Simulation summary

Task: estimate the GGA-PBE result for neutral H at an interstitial site (H_{i}) in B2CS (space group R3m, #160) (28-atom cell, μi = μi(pure element)) (remark: doubtful: it includes the strain energy of another functional's geometry).
Answer: formation energy 1.5 eV

Task: estimate the GGA-PBEsol result for a (110)-oriented surface of ordered SnS1.5Te0.5 (space group Imm2, #44) (film 5.4 angstroms in thickness) (remark: doubtful: the gap is so narrow that the bands may be crossed or inverted).
Answer: calculated band gap 0.0 eV

Q: What does PET-OMat-S (machine-learned potential) give for ordered PdTe1.75S0.25 (space group R3, #146)?
A: The bulk modulus is 67 GPa.

Q: What does GGA-PBEsol give for the (11-20) surface of TaNbN2 (space group P-6m2) (10.3 Å film)?
A: The surface energy is 2.9 J/m2.

Task: estimate the r²SCAN result for a (010)-oriented surface of Ag2CuSn (space group P21/m, #11) (film 4.6 angstroms in thickness) (remark: doubtful).
Answer: density of states within about 0.2 eV of the Fermi level 0.493 states/eV per atom

Q: What does PET-OMat-S (machine-learned potential) give for ordered Al0.125In0.125Ga0.75Sb (space group F-43m, #216)?
A: The formation energy is -0.1 eV/atom.

Q: What does r²SCAN+SOC give for a (001)-oriented surface of orthorhombic PdSn (film 9.4 angstroms in thickness) (remark: doubtful: it includes the strain energy of another functional's geometry)?
A: The surface energy is 1.1 J/m2.

Q: What does MACE-MPA-0 (machine-learned potential) give for a neutral O interstitial in Ge5Si3 (space group P3m1) (48-atom cell, Si-rich)?
A: The formation energy is -2.1 eV.